With HSE06 ΔSCF on r2SCAN+rVV10 geometries, we obtain for a Zr atom (in C6H18N3Zr; bonded to 3 N, and to 3 O of the surface) of the adsorbed product of the step O-H* + Zr(NMe2)4 → O-Zr(NMe2)3* + HNMe2 on hydroxylated m-ZrO₂(001) slab with 7.5 bridge-bonded OH per nm² of surface (surface coverage 0.93 nm⁻²) (remark: its lab check passed, but had no case like this; its calibration, in a metal, may not carry over; the product may have lower forms; less sure for a transition metal in a compound) a Zr 3d5/2 core ionization energy (relative to the vacuum level of the surface with no adsorbate, calibrated using one experimental peak) of 185.65 eV.